Crystal, Space group, System, Functional, Result
ZrCo2P2, P-3m1, +1% uniaxial strain along [11-20], MACE-MPA-0 (machine-learned potential), volume 14.2 Å³ per atom
chalcopyrite magnesium germanium phosphide, -, -, DFT (r2SCAN), mean electronic relative permittivity 8.383; long-wavelength refractive index (mean over directions) 2.895